Calculated properties

Compound & Functional & Remark & Adatom adsorption energy, E_ads = E(slab+atom) − E(slab) − E(atom) [eV] \\
\hline
single gold atom supported on bare m-HfO2(-111) & r²SCAN+rVV10 & this method missed its lab check on metal adatoms & -1.490 \\